DFT results

- amorphous In-Ga-Zn oxide (In:Ga:Zn = 1:3:6), 42 Zn atoms, defect-free, quenched sample 5: r²SCAN (remark: not checked against measurements; a learned potential made the glass) σ of the initial-state Zn 1s CLS over atoms 0.24 eV, lowest initial-state Zn 1s core-level shift (CLS) with respect to the mean binding energy -0.50 eV, largest positive deviation of the initial-state Zn 1s core-electron binding energy (CEBE) from its mean over the atoms 0.69 eV
- a-InGaZnO (In:Ga:Zn = 2:3:1), 12 Zn atoms, defect-free, melt-quenched sample 5: r²SCAN (remark: not checked against measurements; a learned potential made the glass) σ of the initial-state Zn 1s CLS over atoms 0.32 eV, lowest initial-state Zn 1s core-level shift (CLS) with respect to the mean binding energy -0.60 eV, largest positive deviation of the initial-state Zn 1s core-electron binding energy (CEBE) from its mean over the atoms 0.46 eV